We ran HSE06 ΔSCF on r2SCAN geometries on a vacant Zn site (VZn) in zinc-blende ZnSe (charge -2, atom: Se with 3 Zn at 2.38 Å, 2.3 Å from the defect) (remark: such values missed their lab check, which had only other elements) and found that its core-level Se 3d binding-energy shift (relative to the perfect crystal) is -1.40 eV.